When monoclinic Co-Ag-Ir compound Co2Ag2Ir3 [Cm, No. 8] is calculated with PBEsol, the a is 9.184 Å, the lattice parameter b is 2.693 Å, the cell parameter along the c axis is 7.806 Å, the crystal density is 15.68 g/cm3, the mean nearest-neighbour distance is 2.546 Å and the β (conventional cell) is 92.48 deg.
We ran r2SCAN on Mo3W3Si2 [R32] (+2% biaxial strain in the (0001) plane) and found that its density of states N(E) averaged over approximately EF ± 0.2 eV is 0.450 states/eV per atom, its elastic strain energy is 16.62 meV per atom and its average of the two in-plane principal stresses (tension taken as positive) is 8.849 GPa.